Simulation summary

Formula & Symmetry & Case & Theory & Remark & Result \\
\hline
2H-MoS2 & - & Nb-on-Mo substitution & DD-RSH-CAM & may be too deep; less sure for a partly filled d or f shell; this method missed its lab check & transition level above valence band (0/-1) 0.16 eV; transition level below conduction band (0/-1) 1.30 eV \\
β-Si3N4 & - & Au-on-Si substitution, net magnetization 1 μB (q = -2), 0 μB (q = -3) & HISS & this method missed its lab check & transition level above valence band (-2/-3) 4.05 eV; transition level below conduction band (-2/-3) 2.58 eV \\
N_O in amorphous In-Zn oxide (In:Zn = 1:1) & - & O site, d(In–O) = 2.08, 2.12, 2.15 Å in the defect-free cell & HSE & a learned potential made the glass; not checked against measurements, and a related check on crystals missed; one site in one model; may include the glass's own relaxation; includes a lasting rearrangement of the glass & transition level above valence band (+1/-1) 1.07 eV \\
3C-SiC & F-43m & Li-on-C substitution & r²SCAN with HSE06 band edges & an unsure finite-size correction & transition level above valence band (+3/+2) 1.38 eV; transition level below conduction band (+3/+2) 0.85 eV \\